First-principles data

(101) surface of α-cristobalite SiO$_{2}$ with a single-silanol density of 4.9 nm⁻², surface O atom (bonded to H and Si, and to Ga of the adsorbate; donating an H bond to O; 0.1 Å below the adsorbate-free surface's top heavy atom) beside the adsorbed product of the step O-H* + GaEt3 → O-GaEt2* + C2H6, coverage 0.61 per nm² by r2SCAN on r2SCAN+rVV10 geometries (remark: the product may have lower forms) => ground-state Bader charge of O -1.47 e, net Bader charge of the core-ionized oxygen atom, core-hole charge included -0.89 e
reaction Mo(CH2CHCH2)Cp(CO)2* → Mo(CH2CHCH2)Cp(CO)* + CO* on Mo(110) precovered with 1.7 (Cp) per nm², 1.75 nm² cell by harmonic transition-state theory on RPBE//rev-vdW-DF2 (remark: may be too fast, as any rise to the separated fragments isn't counted) => log10 of the probability of reaction per impinging gas molecule at 300 °C, provided the layer does not block it 0.0
amorphous In-Ga-Zn oxide (In:Ga:Zn = 5:1:3), In atom (neighbours O at 2.11, 2.19, 2.21, 2.25, 2.34 and 2.42 Å; nearest metal Ga at 3.03 Å; 4.7 Å from the defect) at an O vacancy (charge +1; the missing O was bonded to 2 In, 1 Ga and 1 Zn; nearest metals Ga at 1.8 Å, Zn at 2.0 Å, In at 2.5 Å, In at 3.0 Å and Ga at 3.5 Å) by LAK on r2SCAN geometries (remark: not checked against measurements; a learned potential made the glass; the isotropic part lacks core polarization; this form is never the stable one in HSE06) => isotropic hyperfine parameter a for In-115 28.6 MHz, ¹¹⁵In A-tensor principal value (smallest by absolute value) 27.5 MHz, principal value of A(¹¹⁵In) with the second-largest magnitude 28.4 MHz, ¹¹⁵In HFCC (largest-magnitude principal component) 29.8 MHz
bare (0001) face of ruthenium, reaction Ru(chd)(CO)3 → Ru(chd)(CO)2* + CO* (Ru(chd)(CO)3 = tricarbonyl(1,3-cyclohexadiene)ruthenium) at a full inhibitor layer of (dimethylamino)trimethylsilane (bound by SiMe3(NMe2) → SiC5H14N* + ½ H2; 1.9 per nm²), 1.57 nm² cell by rev-vdW-DF2//r2SCAN+rVV10 (remark: not checked against measurements; the inhibitors move aside, over an unknown barrier) => reaction energy with the products still adsorbed, referenced to the separated reactants -2.54 eV